Calculated properties

compound	system	theory	remark	result
isolated H⁰–Ru⁰ atom pair	energies in the center-of-mass system, collision at zero impact parameter, lowest state found	scalar-relativistic Hartree-Fock	not checked against measurements	distance of closest approach at 1000 eV 0.1888 angstrom; distance of closest approach at 3000 eV 0.101 angstrom
isolated Be⁰–O⁰ atom pair	energies in the center-of-mass system, collision at zero impact parameter, lowest state found	scalar-relativistic LDA	not checked against measurements	distance of closest approach at 1000 eV 0.1797 angstrom; distance of closest approach at 3000 eV 0.0912 angstrom
isolated Cl⁰–Tl⁰ atom pair	energies in the center-of-mass system, collision at zero impact parameter, lowest state found	scalar-relativistic CCSD(T)	not checked against measurements	distance of closest approach at 300 eV 0.859 angstrom; distance of closest approach at 1000 eV 0.620 angstrom
isolated Mg⁰–Cd⁰ atom pair	energies in the center-of-mass system, collision at zero impact parameter, lowest state found	scalar-relativistic MP2	not checked against measurements	distance of closest approach at 1 eV 2.340 angstrom; distance of closest approach at 3 eV 1.999 angstrom; distance of closest approach at 10 eV 1.613 angstrom; distance of closest approach at 30 eV 1.295 angstrom; distance of closest approach at 100 eV 1.008 angstrom; distance of closest approach at 300 eV 0.757 angstrom
isolated H⁰–Ga⁰ atom pair	energies in the center-of-mass system, collision at zero impact parameter, lowest state found	scalar-relativistic ωB97M-V	not checked against measurements	distance of closest approach at 1000 eV 0.1628 angstrom; distance of closest approach at 3000 eV 0.0828 angstrom
an isolated pair of neutral Co and Se atoms	lowest electronic state found, head-on collision, by centre-of-mass energy	scalar-relativistic CCSD(T)	not checked against measurements	distance of closest approach at 3 eV 1.585 angstrom; distance of closest approach at 10 eV 1.438 angstrom; distance of closest approach at 30 eV 1.241 angstrom
isolated He⁰–Ne⁰ atom pair	energies in the center-of-mass system, collision at zero impact parameter, lowest state found	scalar-relativistic Hartree-Fock	the same calculation in r2SCAN missed its lab check on noble gases' repulsion below 80 eV	distance of closest approach at 1 eV 1.561 angstrom; distance of closest approach at 3 eV 1.305 angstrom; distance of closest approach at 10 eV 1.019 angstrom; distance of closest approach at 30 eV 0.729 angstrom; distance of closest approach at 100 eV 0.4134 angstrom; distance of closest approach at 300 eV 0.2605 angstrom
isolated N⁰–Mn⁰ atom pair	energies in the center-of-mass system, collision at zero impact parameter, lowest state found	scalar-relativistic ωB97M-V	not checked against measurements	distance of closest approach at 1 eV 1.269 angstrom; distance of closest approach at 3 eV 1.197 angstrom; distance of closest approach at 10 eV 1.066 angstrom; distance of closest approach at 30 eV 0.902 angstrom; distance of closest approach at 100 eV 0.709 angstrom; distance of closest approach at 300 eV 0.539 angstrom
isolated Ca⁰–Fe⁰ atom pair	energies in the center-of-mass system, collision at zero impact parameter, lowest state found	scalar-relativistic CCSD(T)	not checked against measurements	distance of closest approach at 1 eV 2.184 angstrom; distance of closest approach at 10 eV 1.394 angstrom; distance of closest approach at 30 eV 1.152 angstrom; distance of closest approach at 100 eV 0.897 angstrom; distance of closest approach at 300 eV 0.693 angstrom; distance of closest approach at 1000 eV 0.4989 angstrom
isolated N⁰–Se⁰ atom pair	energies in the center-of-mass system, collision at zero impact parameter, lowest state found	scalar-relativistic ωB97M-V	not checked against measurements	distance of closest approach at 1 eV 1.312 angstrom; distance of closest approach at 3 eV 1.267 angstrom; distance of closest approach at 10 eV 1.167 angstrom; distance of closest approach at 30 eV 1.022 angstrom; distance of closest approach at 100 eV 0.812 angstrom; distance of closest approach at 300 eV 0.592 angstrom
isolated Se⁰–Lu⁰ atom pair	energies in the center-of-mass system, collision at zero impact parameter, lowest state found	scalar-relativistic ωB97M-V	not checked against measurements	distance of closest approach at 1000 eV 0.669 angstrom; distance of closest approach at 3000 eV 0.4924 angstrom
isolated Ca⁰–Rb⁰ atom pair	energies in the center-of-mass system, collision at zero impact parameter, lowest state found	scalar-relativistic r²SCAN	not checked against measurements	distance of closest approach at 1 eV 2.779 angstrom; distance of closest approach at 3 eV 2.262 angstrom; distance of closest approach at 10 eV 1.808 angstrom; distance of closest approach at 30 eV 1.451 angstrom; distance of closest approach at 100 eV 1.094 angstrom; distance of closest approach at 300 eV 0.814 angstrom